First-principles data

Q: What does rev-vdW-DF2//r2SCAN+rVV10 give for SiMe3(NMe2) adsorbed on bare Cu2O(111) (coverage 0.81 per nm², intact) (remark: not checked against measurements; the surface is metastable, as it has a lower form)?
A: The electronic adsorption energy ΔE_ads, exothermic negative is -1.58 eV.

Q: What does r2SCAN+rVV10//rev-vdW-DF2 give for CH3NCHO adsorbed on Cu(111) (remark: the same calculation in rev-vdW-DF2 missed its lab check)?
A: The formation energy relative to CH4(g), NH3(g), H2O(g) and H2(g) is 2.34 eV.

Q: What does RPBE on rescaled r2SCAN geometries give for a self-supporting film (orientation (111), thickness 0.67 nm) of Ir (Fm-3m) (3 atomic layers, with 7.8 N atoms/nm² adsorbed in an ordered layer on the top face, 300 K, current along [10-1]) (remark: not checked against measurements)?
A: The ballistic conductance per unit width at E − E_F = -0.2 eV is 12.1 G₀/nm, the ballistic conductance per unit width at E − E_F = -0.1 eV is 11.9 G₀/nm, the ballistic conductance per unit width at E − E_F = +0.1 eV is 11.1 G₀/nm and the ballistic conductance per unit width at E − E_F = +0.2 eV is 10.7 G₀/nm.

Task: estimate the DD-RSH-CAM result for a Ru-on-Hf substitution in m-HfO2 (remark: the carriers may be the host's own; a charge may not be stable; a further charge may be stable).
Answer: most positive thermodynamically stable charge state 3 e